Simulation summary

* bare TiN(100) versus amorphous HfO₂ with 6.7 OH per nm², initial uptake of MoO2Cl2 after the inhibitor (dimethylamino)trimethylsilane (100 Pa; a full layer wherever it stays), precursor pressure at the surface 10 Pa: transition-state theory on r2SCAN+rVV10 (no better than guessing on published processes) (remark: this method missed its lab check on sticking probabilities; first steps on ideal surfaces, not a film's selectivity; one patch of a glass that a learned potential made; this approach missed its lab check on selectivity) decimal log of the ratio of uptake rates on TiN(100) and on HfO₂ at 250 °C 2.0